Calculated properties

monoclinic Ag1 Au1 Cu1 Zn4 (P2/m); DFT (r2SCAN); mean nearest-neighbour (NN) distance of gold for a coordination number of 11: 2.766 Å; mean nearest-neighbour (NN) distance of copper for a coordination number of 11: 2.665 Å